At the PBEsol level, the TiZrO4 (100) surface (C2, no. 5) (7.3 Å film) shows a mean distance to the nearest neighbour of 1.879 Å, a distance between the film's outermost nuclei of 6.697 Å and a shortest distance between two atoms of 1.783 Å. According to PBE+D3(BJ), a 2D form of PtHfS4 (P2/m, no. 10) (3 layers) has a mean distance to the nearest neighbour of 2.431 Å, a height between the outermost atoms of 14.28 Å and a mean spacing of the layers of 5.611 Å. According to PBEsol, the CdBa2As2 (100) surface (Cmc21, no. 36) (4.6 Å film) has a mean distance to the nearest neighbour of 2.797 Å, a distance between the film's outermost nuclei of 6.587 Å and a shortest distance between two atoms of 2.604 Å. At the PBE+D3(BJ) level, a 2D form of FeS (P4/nmm, no. 129) (2 layers) (remark: doubtful) shows a mean distance to the nearest neighbour of 2.170 Å, a height between the outermost atoms of 7.413 Å and a mean spacing of the layers of 4.942 Å. At the PBEsol level, the SnPbSe2 (11-20) surface (R-3m, no. 166) (8.5 Å film) shows a mean distance to the nearest neighbour of 2.786 Å, a distance between the film's outermost nuclei of 6.353 Å and a shortest distance between two atoms of 2.753 Å. At the PBE level, the (11-20) surface of Li4Mg2AuGa (R3m) (6.9 Å film) shows a mean distance to the nearest neighbour of 2.745 Å, a distance between the film's outermost nuclei of 4.903 Å and a shortest distance between two atoms of 2.624 Å. According to PBE, a (001) slab of MnO (about 11 Å thick, with Cu for the outermost Mn) has a mean distance to the nearest neighbour of 2.029 Å, a height between the outermost atoms of 8.813 Å and a distance from a replaced site to the nearest atom of the rest of the film of 2.229 Å. At the PBEsol level, the (110) surface of zinc-blende GaN (F-43m) (7.9 Å film) shows a mean distance to the nearest neighbour of 1.900 Å, a distance between the film's outermost nuclei of 6.427 Å and a shortest distance between two atoms of 1.841 Å. According to PBEsol, a (010) film of WRuO4 (about 14 Å thick ({110} on the underlying tetragonal axes), with Se for the outermost O) has a mean distance to the nearest neighbour of 1.998 Å, a height between the outermost atoms of 14.65 Å and a distance from a replaced site to the nearest atom of the rest of the film of 2.595 Å. At the PBEsol level, a (100) slab of Al3P2As (about 8 Å thick ({110} on the underlying cubic axes), with N for the outermost As) shows a mean distance to the nearest neighbour of 2.191 Å, a height between the outermost atoms of 6.178 Å and a distance from a replaced site to the nearest atom of the rest of the film of 1.851 Å. According to r2SCAN, the Te (0001) surface (P3121, no. 152) (11.9 Å film) has a mean distance to the nearest neighbour of 3.068 Å, a distance between the film's outermost nuclei of 9.208 Å and a shortest distance between two atoms of 3.063 Å. According to PBEsol, a (100) slab of SnAg3 (about 7 Å thick, with Cu for the outermost Ag) has a mean distance to the nearest neighbour of 2.690 Å, a height between the outermost atoms of 4.866 Å and a distance from a replaced site to the nearest atom of the rest of the film of 2.656 Å. According to PBEsol, the Cu3Ni2 (10-11) surface (R-3m, no. 166) (8.6 Å film) has a mean distance to the nearest neighbour of 2.418 Å, a distance between the film's outermost nuclei of 7.697 Å and a shortest distance between two atoms of 2.354 Å. According to PBE, the CrCaO4 (110) surface (I41/amd, no. 141) (7.8 Å film) (remark: doubtful) has a mean distance to the nearest neighbour of 1.772 Å, a distance between the film's outermost nuclei of 7.103 Å and a shortest distance between two atoms of 1.640 Å. At the PBE level, the HfSiO4 (010) surface (Cmmm, no. 65) (6.6 Å film) shows a mean distance to the nearest neighbour of 1.837 Å, a distance between the film's outermost nuclei of 5.904 Å and a shortest distance between two atoms of 1.736 Å. At the PBE+D3(BJ) level, a 2D form of Mo2S3Te (P21/m, no. 11) (2 layers) shows a mean distance to the nearest neighbour of 2.450 Å, a height between the outermost atoms of 9.965 Å and a mean spacing of the layers of 6.696 Å. According to PBE, the Pt2GeSi (100) surface (Pmma, no. 51) (9.9 Å film) has a mean distance to the nearest neighbour of 2.468 Å, a distance between the film's outermost nuclei of 7.754 Å and a shortest distance between two atoms of 2.422 Å. At the PBE+D3(BJ) level, a 2D form of InS (P63/mmc, no. 194) (4 layers) shows a mean distance to the nearest neighbour of 2.531 Å, a height between the outermost atoms of 29.38 Å and a mean spacing of the layers of 8.069 Å. According to PBEsol, the Al2AsSb (11-20) surface (P3m1, no. 156) (6.3 Å film) has a mean distance to the nearest neighbour of 2.496 Å, a distance between the film's outermost nuclei of 4.889 Å and a shortest distance between two atoms of 2.422 Å. At the r2SCAN level, the CuAu-I-type MnPt (110) surface (10.1 Å film) (remark: not the ground state) shows a mean distance to the nearest neighbour of 2.671 Å, a distance between the film's outermost nuclei of 8.565 Å and a shortest distance between two atoms of 2.613 Å. According to PBEsol, the (100) surface of orthorhombic PtSi (Pnma) (8.4 Å film) has a mean distance to the nearest neighbour of 2.390 Å, a distance between the film's outermost nuclei of 7.331 Å and a shortest distance between two atoms of 2.352 Å. According to PBEsol, the Nb2TiCN2 (010) surface (Imm2, no. 44) (6.5 Å film) has a mean distance to the nearest neighbour of 2.096 Å, a distance between the film's outermost nuclei of 4.559 Å and a shortest distance between two atoms of 2.014 Å. At the PBE+D3(BJ) level, a 2D form of Janus SnSSe (1 layer) shows a mean distance to the nearest neighbour of 2.641 Å, a height between the outermost atoms of 3.085 Å and a lattice constant a of 3.745 Å. According to PBEsol, the Zn2CdMgTe4 (010) surface (Cm, no. 8) (6.6 Å film) has a mean distance to the nearest neighbour of 2.641 Å, a distance between the film's outermost nuclei of 4.918 Å and a shortest distance between two atoms of 2.568 Å. At the PBE level, the Zr2HfN3 (100) surface (P21/m, no. 11) (16.8 Å film) shows a mean distance to the nearest neighbour of 2.212 Å, a distance between the film's outermost nuclei of 15.54 Å and a shortest distance between two atoms of 2.039 Å. According to PBEsol, the NbCuO3 (11-20) surface (R-3c, no. 167) (7.7 Å film) has a mean distance to the nearest neighbour of 1.871 Å, a distance between the film's outermost nuclei of 7.552 Å and a shortest distance between two atoms of 1.794 Å. According to PBE, the Hg5Se2Te3 (100) surface (Imm2, no. 44) (6.9 Å film) has a mean distance to the nearest neighbour of 2.725 Å, a distance between the film's outermost nuclei of 5.067 Å and a shortest distance between two atoms of 2.642 Å. According to PBEsol, the Bi3AuGa2 (11-20) surface (P6/mmm, no. 191) (8.2 Å film) has a mean distance to the nearest neighbour of 2.867 Å, a distance between the film's outermost nuclei of 5.544 Å and a shortest distance between two atoms of 2.756 Å. According to PBE, the SnGeO4 (001) surface (I41/a, no. 88) (10.9 Å film) has a mean distance to the nearest neighbour of 1.876 Å, a distance between the film's outermost nuclei of 10.23 Å and a shortest distance between two atoms of 1.806 Å. According to PBEsol, the In2NP (110) surface (Pmc21, no. 26) (10.0 Å film) has a mean distance to the nearest neighbour of 2.209 Å, a distance between the film's outermost nuclei of 8.686 Å and a shortest distance between two atoms of 2.032 Å. According to PBE, a 2D form of Sn2SeS3 has a mean distance to the nearest neighbour of 2.625 Å, a height between the outermost atoms of 3.290 Å, a lattice constant a of 7.481 Å, a mean distance from Se to its 3 nearest neighbours of 2.715 Å and a mean distance from S to its 3 nearest neighbours of 2.608 Å. According to PBEsol, the (001) surface of Fe2Si (I4/mmm) (13.2 Å film) has a mean distance to the nearest neighbour of 2.364 Å, a distance between the film's outermost nuclei of 11.73 Å and a shortest distance between two atoms of 2.349 Å.